{"formula": "IrPt4RuSc6", "sg": "C2/m", "xc": "BLYP", "remark": "doubtful: it includes the strain energy of another functional's geometry", "ΔH_mix relative to Sc3RuPt2 (P-3m1) and Sc3IrPt2 (P-3m1) [meV per atom]": -1.913}